Simulation summary

With optB88-vdW, we obtain for VPtSe4 (space group P-3m1) (on the lattice of SnPtSe4) a magnetic moment of 0.2 μB per atom. With GGA-PBE, we obtain for MnFePt2 (space group No. 47) (-0.8% axial strain in the [010] direction) a magnetic moment of 0.0 μB per atom. Calculations on Ba4AlFeNb2O12 (space group No. 38) (+4.5% axial strain in the [010] direction) with HSE yield a magnetic moment of 0.2 μB per atom. With GGA-PBEsol, we obtain for a free-standing 2D crystal of CuBr2 (remark: doubtful) a magnetic moment of 0.0 μB per atom. Calculations on V2SSe2 (space group No. 164) (under 4 GPa pressure) with RPBE yield a magnetic moment of 0.0 μB per atom. Calculations on La5NiSb3O16 (space group No. 2) with PBE+U yield a magnetic moment of 0.1 μB per atom. When unstrained FeCo (Pm-3m) is measured, the saturation moment per atom is 2.5 μB (0 K). Calculations on FeCo (space group No. 187) (with the lattice vectors of TiCo) with r²SCAN (remark: doubtful) yield a magnetic moment of 2.4 μB per atom. Calculations on a free-standing 2D crystal of HfVS4 with r²SCAN+rVV10 yield a magnetic moment of 0.2 μB per atom.